First-principles data

We ran GGA-PBEsol on a (110)-oriented zinc-blende SiGe surface (F-43m, No. 216) (film thickness: 5.9 Å, termination: H) and found that its slab thickness between the outermost non-H nuclei is 3.877 angstrom and its minimum pair distance r_min (H atoms omitted) is 2.390 angstrom.
We ran GGA-PBE on a (0001)-oriented 4H-Ge surface (film thickness: 20.0 Å, termination: H) and found that its slab thickness between the outermost non-H nuclei is 17.37 angstrom and its minimum pair distance r_min (H atoms omitted) is 2.480 angstrom.